First-principles data

Formula	Case	Method	Remark	Result
elementary step SiH₃I* → SiH₃* + I* on the Si-terminated (011) surface of IrSi (axes b < a < c)	-	r2SCAN+rVV10//rev-vdW-DF2	not checked against measurements	ΔE_rxn (species adsorbed separately) -1.89 eV
pristine Ru(0001)	reaction Mo(C6H6)2 → C12H11Mo* + H* (by C-H scission), surface cell area 1.01 nm²	RPBE//r2SCAN+rVV10	not checked against measurements; a structure isn't fully relaxed	E(adsorbed products) − E(separated reactants), with the surface annealed -0.57 eV
Al(CH₂CHCH₂)(C₂H₅)* dissociation into Al(CH₂CHCH₂)* and C₂H₅* on the Al/Ir-terminated IrAl(110) surface	-	optB88-vdW//rev-vdW-DF2	this method puts whole depositions too far uphill	ΔE_rxn (species adsorbed separately) 0.40 eV
amorphous Si3N4 with 4.3 NH2 and 4.3 NH per nm²	reaction Mo(CO)6 → Mo(CO)5* + CO at a full inhibitor layer of butanoic acid (bound by nPrCOOH + NH2* → C4H7O2* + NH3; 4.3 per nm²), less one molecule per cell,, 1.16 nm² cell	ωB97M-V//r2SCAN+rVV10	not checked against measurements; its edge-sharing tetrahedra may be unusually reactive; one patch of a glass that a learned potential made; the separated products may be too high; the slab has a lower form	ΔE, separated reactants → separated products 0.74 eV